DFT results

monoclinic MgZnSSe (Cc, No. 9) by LDA -> formation energy from the elements -1.0 eV per atom